Calculated properties

LiSbP2Se6 (P21)
functional: at 0 K, r²SCAN+rVV10
largest clamped Pockels coefficient r: 17.30 pm/V
clamped n³r in the best direction: 451.1 pm/V
largest clamped n³r over the permittivity along the field: 15.99 pm/V

TaSrKO₄ (No. 107)
functional: at 0 K, r²SCAN
largest clamped Pockels coefficient r: 6.90 pm/V
clamped n³r in the best direction: 51.4 pm/V
largest clamped n³r over the permittivity along the field: 3.13 pm/V

Ag₂BaSiS₄ (No. 121)
functional: at 0 K, r²SCAN+rVV10
largest clamped Pockels coefficient r: 2.22 pm/V
clamped n³r in the best direction: 30.8 pm/V
largest clamped n³r over the permittivity along the field: 3.11 pm/V

InAgSiTe₄ (No. 7)
functional: at 0 K, r²SCAN+rVV10
largest clamped Pockels coefficient r: 8.33 pm/V
largest clamped n³r: 240.0 pm/V
clamped n³r over the permittivity along the field in the best direction: 20.49 pm/V

V₅Rb₃O₁₄ (No. 157)
functional: at 0 K, r²SCAN
largest clamped Pockels coefficient r: 16.01 pm/V
clamped n³r in the best direction: 116.7 pm/V
largest clamped n³r over the permittivity along the field: 8.44 pm/V

K₅SbS₄Cl₂ (No. 38)
functional: at 0 K, r²SCAN+rVV10
largest clamped Pockels coefficient r: 4.26 pm/V
largest clamped n³r: 21.3 pm/V
clamped n³r over the permittivity along the field in the best direction: 3.54 pm/V

NaVMoO6 (P1)
functional: at 0 K, r²SCAN
largest clamped Pockels coefficient r: 53.54 pm/V
clamped n³r in the best direction: 656.4 pm/V
largest clamped n³r over the permittivity along the field: 22.40 pm/V

WK₃OHS₄ (No. 31)
functional: at 0 K, r²SCAN+rVV10
largest clamped Pockels coefficient r: 1.75 pm/V
largest clamped n³r: 11.5 pm/V
clamped n³r over the permittivity along the field in the best direction: 1.98 pm/V

NaSnN (P63mc)
functional: at 0 K, r²SCAN+rVV10
largest clamped Pockels coefficient r: 0.79 pm/V
largest clamped n³r: 13.8 pm/V
clamped n³r over the permittivity along the field in the best direction: 1.00 pm/V

GaAgSiSe₄ (No. 17)
functional: at 0 K, r²SCAN
largest clamped Pockels coefficient r: 4.57 pm/V
largest clamped n³r: 76.0 pm/V
clamped n³r over the permittivity along the field in the best direction: 8.30 pm/V

LiKSeO₃ (No. 9)
functional: at 0 K, LDA
largest clamped Pockels coefficient r: 3.27 pm/V
largest clamped n³r: 14.3 pm/V
largest clamped n³r over the permittivity along the field: 2.21 pm/V

MgBaPBr (No. 156)
functional: at 0 K, r²SCAN+rVV10
largest clamped Pockels coefficient r: 5.62 pm/V
clamped n³r in the best direction: 52.5 pm/V
largest clamped n³r over the permittivity along the field: 6.36 pm/V

AlBi₂Se₂BrCl₄ (No. 2)
functional: at 0 K, the Pockels tensor
largest clamped Pockels coefficient r: 0.00 pm/V
clamped n³r over the permittivity along the field in the best direction: 0.00 pm/V
largest clamped n³r: 0.00 pm/V

AlAgGeSe₄ (No. 82)
functional: at 0 K, r²SCAN
largest clamped Pockels coefficient r: 6.08 pm/V
clamped n³r in the best direction: 99.9 pm/V
largest clamped n³r over the permittivity along the field: 11.22 pm/V

NaAsTe₂ (No. 4)
functional: at 0 K, r²SCAN+rVV10
largest clamped Pockels coefficient r: 17.68 pm/V
largest clamped n³r: 788.1 pm/V
clamped n³r over the permittivity along the field in the best direction: 54.73 pm/V

NbKSiO₅ (No. 76)
functional: at 0 K, r²SCAN
largest clamped Pockels coefficient r: 19.24 pm/V
clamped n³r in the best direction: 131.0 pm/V
largest clamped n³r over the permittivity along the field: 4.84 pm/V

Zr₂AcKO₆ (No. 8)
functional: at 0 K, r²SCAN
largest clamped Pockels coefficient r: 8.81 pm/V
clamped n³r in the best direction: 81.5 pm/V
largest clamped n³r over the permittivity along the field: 2.48 pm/V

TcNb₃Cs₂O₁₂ (No. 4)
functional: at 0 K, r²SCAN
largest clamped Pockels coefficient r: 36.90 pm/V
largest clamped n³r over the permittivity along the field: 8.25 pm/V
clamped n³r in the best direction: 404.1 pm/V

zinc cyanamide (No. 119)
functional: at 0 K, r²SCAN
largest clamped Pockels coefficient r: 2.03 pm/V
largest clamped n³r: 9.0 pm/V
clamped n³r over the permittivity along the field in the best direction: 0.91 pm/V

lithium metavanadate (No. 161)
functional: at 0 K, r²SCAN+rVV10
largest clamped Pockels coefficient r: 19.52 pm/V
clamped n³r in the best direction: 237.8 pm/V
largest clamped n³r over the permittivity along the field: 15.86 pm/V

YWN3 (R3c)
functional: at 0 K, r²SCAN
largest clamped Pockels coefficient r: 16.64 pm/V
largest clamped n³r: 546.2 pm/V
clamped n³r over the permittivity along the field in the best direction: 15.11 pm/V

lithium cyanate (No. 160)
functional: at 0 K, r²SCAN
largest clamped Pockels coefficient r: 7.02 pm/V
largest clamped n³r: 28.7 pm/V
clamped n³r over the permittivity along the field in the best direction: 3.90 pm/V

potassium disilicate (No. 9)
functional: at 0 K, r²SCAN
largest clamped Pockels coefficient r: 0.66 pm/V
clamped n³r over the permittivity along the field in the best direction: 0.34 pm/V
largest clamped n³r: 2.4 pm/V

Ti₄CaBa₃O₁₂ (No. 38)
functional: at 0 K, r²SCAN
largest clamped Pockels coefficient r: 79.77 pm/V
clamped n³r in the best direction: 924.5 pm/V
largest clamped n³r over the permittivity along the field: 9.91 pm/V